Calculated properties

Compound	Space group	Theory	CBM effective mass [m_e]
Sc2GaAlN4	R3m	DFT-LDA	0.36